When BaFe2O4 (Cmc21) is calculated with r²SCAN+U, the density is 4.77 g/cm³ and the energy above competing phases is -25 meV/atom. Measurements on BaFe2O4 (Cmc21) find a density of 4.806 g/cm³ (orthorhombic, X-ray density, XRD Rietveld refinement).
When K2NaAlH6 (Fm-3m, cubic) (species: H2) is calculated with r²SCAN, the energy to give off H2 is 1.11 eV per molecule and the mass that the first step gives off as H2 is 2.75 %.
When Na2CdGeO4 (I-42m, tetragonal) is calculated with r²SCANh, the formation energy is -1.74 eV/atom.
We ran r²SCAN+rVV10 on Cs2CuInCl6 (P63mc, hexagonal) and found that its net magnetic moment is 0.00 μB/atom.